Calculated properties

Formula & Symmetry & Theory & Result \\
\hline
BaNi$_{2}$Si$_{2}$ & I4/mmm, #139 & DFT (r2SCAN) & ε$_{2}$^inter(0.5 eV) 15; ε$_{2}$^inter(0.75 eV) 18; ε$_{2}$^inter(1 eV) 16; ε$_{2}$^inter(1.25 eV) 22; ε$_{2}$^inter(1.5 eV) 21; ε$_{2}$^inter(2 eV) 7.9 \\
Pd3PtGe & C2/m & DFT (r2SCAN) & ε$_{2}$^inter(0.5 eV) 85; ε$_{2}$^inter(0.75 eV) 65; ε$_{2}$^inter(1 eV) 41; ε$_{2}$^inter(1.25 eV) 30; ε$_{2}$^inter(1.5 eV) 26; ε$_{2}$^inter(2 eV) 17 \\
RhPd$_{2}$Pt & P4/mmm, #123 & DFT (r2SCAN) & ε$_{2}$^inter(3 eV) 12; ε$_{2}$^inter(5 eV) 4.5 \\
Mn$_{2}$Ni$_{3}$As & R$\bar{3}$m, #166 & DFT (r2SCAN) & ε$_{2}$^inter(0.5 eV) 48; ε$_{2}$^inter(0.75 eV) 30; ε$_{2}$^inter(1 eV) 25; ε$_{2}$^inter(1.25 eV) 31; ε$_{2}$^inter(1.5 eV) 28; ε$_{2}$^inter(2 eV) 20 \\
Y$_{2}$Zn$_{3}$Sn & Pmm2, #25 & DFT (r2SCAN) & ε$_{2}$^inter(3 eV) 12; ε$_{2}$^inter(5 eV) 8.2 \\
Ba$_{2}$CuZn$_{6}$Ga & R$\bar{3}$m, #166 & DFT (r2SCAN) & ε$_{2}$^inter(3 eV) 11; ε$_{2}$^inter(5 eV) 4.4 \\
Zr$_{2}$Ir$_{3}$Ge & R$\bar{3}$m, #166 & DFT (r2SCAN) & ε$_{2}$^inter(3 eV) 16; ε$_{2}$^inter(5 eV) 9.9 \\
Rb$_{2}$Tl$_{2}$Te$_{2}$S & C2/m, #12 & r2SCAN+rVV10 & ε$_{2}$^inter(0.5 eV) 11; ε$_{2}$^inter(0.75 eV) 11; ε$_{2}$^inter(1 eV) 13; ε$_{2}$^inter(1.25 eV) 14; ε$_{2}$^inter(1.5 eV) 6.2; ε$_{2}$^inter(2 eV) 3.7 \\
TiCuZn$_{2}$ & F$\bar{4}$3m, #216 & DFT (r2SCAN) & ε$_{2}$^inter(0.5 eV) 5.7; ε$_{2}$^inter(0.75 eV) 14; ε$_{2}$^inter(1 eV) 21; ε$_{2}$^inter(1.25 eV) 23; ε$_{2}$^inter(1.5 eV) 24; ε$_{2}$^inter(2 eV) 13 \\
Hf$_{3}$TiC$_{4}$ & Pm$\bar{3}$m, #221 & DFT (r2SCAN) & ε$_{2}$^inter(0.5 eV) 28; ε$_{2}$^inter(0.75 eV) 32; ε$_{2}$^inter(1 eV) 26; ε$_{2}$^inter(1.25 eV) 20; ε$_{2}$^inter(1.5 eV) 17; ε$_{2}$^inter(2 eV) 15 \\
ScTiIrGa & P4mm, #99 & DFT (r2SCAN) & ε$_{2}$^inter(0.5 eV) 48; ε$_{2}$^inter(0.75 eV) 39; ε$_{2}$^inter(1 eV) 30; ε$_{2}$^inter(1.25 eV) 33; ε$_{2}$^inter(1.5 eV) 29; ε$_{2}$^inter(2 eV) 22 \\
RbIn$_{4}$ & I4/mmm, #139 & DFT (r2SCAN) & ε$_{2}$^inter(3 eV) 12; ε$_{2}$^inter(5 eV) 3.5 \\
LaCu$_{3}$Ni$_{4}$O$_{12}$ & Im$\bar{3}$, #204 & r2SCAN+U & ε$_{2}$^inter(3 eV) 5.7; ε$_{2}$^inter(5 eV) 3.6 \\
BaIr$_{2}$GaSi & P4/nmm, #129 & DFT (r2SCAN) & ε$_{2}$^inter(0.5 eV) 43; ε$_{2}$^inter(0.75 eV) 46; ε$_{2}$^inter(1 eV) 27; ε$_{2}$^inter(1.25 eV) 21; ε$_{2}$^inter(1.5 eV) 22; ε$_{2}$^inter(2 eV) 17 \\
Ti$_{2}$NiIr & Fm$\bar{3}$m, #225 & DFT (r2SCAN) & ε$_{2}$^inter(3 eV) 26; ε$_{2}$^inter(5 eV) 18 \\
BaPt & Cmcm & DFT (r2SCAN) & ε$_{2}$^inter(0.5 eV) 19; ε$_{2}$^inter(0.75 eV) 13; ε$_{2}$^inter(1 eV) 13; ε$_{2}$^inter(1.25 eV) 15; ε$_{2}$^inter(1.5 eV) 18; ε$_{2}$^inter(2 eV) 13 \\